{"formula": "α-cristobalite SiO₂(101) slab with 4.9 single Si–OH groups per square nanometer of surface", "case": "reaction Si-O-H* + GaMe3 → Si-O-GaMe2* + CH4 (next cycle's ligand exchange; following O-H* + SiCl4 → O-SiCl3* + HCl and then O-SiCl3* + H2O → O-SiCl2(OH)* + HCl and then O-SiCl2(OH)* + H2O → O-SiCl(OH)2* + HCl and then O-SiCl(OH)2* + H2O → O-Si(OH)3* + HCl; the grafted Si is bonded to one O of the surface), periodic cell with a 1.63 nm² cross section", "xc": "transition-state theory on HSE06-D3(BJ)//r2SCAN+rVV10", "remark": "r2SCAN+rVV10 missed its lab check on barriers", "log10 of the number of barrier crossings per second per free site from the gas at 1 Torr and 100 °C": 1.5, "log10 of the number of barrier crossings per second per free site from the gas at 1 Torr and 200 °C": 1.3, "log10 of the number of barrier crossings per second per free site from the gas at 1 Torr and 300 °C": 1.2, "log10 of the number of barrier crossings per second per free site from the gas at 1 Torr and 400 °C": 1.1, "base-10 logarithm of the forward reaction rate constant (s⁻¹) from the adsorbed complex at 100 °C": 3.6, "base-10 logarithm of the forward reaction rate constant (s⁻¹) from the adsorbed complex at 200 °C": 5.6}